Simulation summary

| compound | symmetry | case | method | remark | result |
|---|---|---|---|---|---|
| formation of [Ge(C3H3O4)(OH)3] and H2O from [Ge(OH)4] and C3H4O4 in aqueous solution | - | ligand, in any protonation state: malonate | ωB97M-V/SMD//B3LYP-D4 with no outer waters | not checked against measurements, and ωB97M-V/SMD's mean absolute error on binding constants is 8.1 log units | log K value for the reaction at 25 °C -2.3; ΔG°_rxn(25 °C) 13.4 kJ mol⁻¹ |
| gaseous GeCl2(NMe2) | - | name: dichloro(dimethylamido)germanium | ωB97M-V//ωB97X-D3(BJ) | not checked against measurements; spin-contaminated | vertical ionization potential 8.29 eV |
| reaction Ru(chd)(CO)2* → Ru(chd)(CO)* + CO* on Ru(0001) | - | chd: 1,3-cyclohexadiene | optB88-vdW//rev-vdW-DF2 | this method puts whole depositions too far uphill | reaction energy with each species adsorbed separately -0.04 eV |
| Pt single atom + V_Se(top) in free-standing 1H-MoSe2 monolayer | - | landing site when arriving from above, periodic 80-atom sheet | r2SCAN+rVV10 | - | E_HOMO − E_vac (atom side) -5.49 eV; lowest unoccupied eigenvalue aligned to the electrostatic vacuum potential on the atom's side -4.16 eV |
| amorphous Al2O3 surface bearing 7.2 OH groups per nm² | - | reaction O-H* + GeH4 → O-GeH3* + H2, surface cell area 1.11 nm², p = 10 Pa | transition-state theory on HSE06-D3(BJ)//r2SCAN+rVV10 | r2SCAN+rVV10 missed its lab check on sticking probabilities; a higher saddle may lie on the way; a lower path may exist; includes a surface proton's move; one patch of a glass that a learned potential made; other bonds change too; the slab has a lower form | log10 of the net turnover frequency in s⁻¹ at 150 °C, neglecting competing reactions -13.8; log10 of the net turnover frequency in s⁻¹ at 250 °C, neglecting competing reactions -11.1; log10 of the net turnover frequency in s⁻¹ at 350 °C, neglecting competing reactions -9.2; log10 of the net turnover frequency in s⁻¹ at 450 °C, neglecting competing reactions -7.8 |
| supported Sn_2 cluster on bare β-phase Mo2N(001) | - | lowest-energy 2D structure, lying flat | GGA-PBEsol | - | closest Sn···Sn contact within the cluster 3.06 Å; min. distance to a surface nitrogen atom 2.25 Å; overall charge state of the cluster from Bader charge analysis 0.06 e; cluster net spin magnetic moment from Hirshfeld analysis 0.0 μ_B; cluster–support adhesion energy, E_adh (gas-phase cluster fixed in the adsorbed geometry as reference, positive for binding) 5.96 eV |
| monoclinic hafnia | P21/c | In_Hf-V_O pair, charge -2, spin 1/2, on the O site with 3 Hf at a mean 2.08 Å, about C1 symmetry, nucleus: In with 3 O at 2.17 to 2.36 Å, part of the defect, 3.06 Å from the atom with the most spin | HSE | the isotropic part lacks core polarization | smallest-magnitude principal value of the ¹¹⁵In hyperfine tensor -290 MHz; principal ¹¹⁵In hyperfine coupling constant of intermediate magnitude -336 MHz; principal ¹¹⁵In hyperfine coupling constant of largest magnitude -343 MHz |
| SiGe (F-43m) with Bi on 1.56% of the Si sites (3.7×10²⁰ cm⁻³) | - | ordered alloy, periodic array of neutral dopants, at the undoped r2SCAN lattice | r²SCAN | not checked against measurements | SOC correction to EF − EC in a rigid-band model of the pristine host at equal electron density 0.000 eV |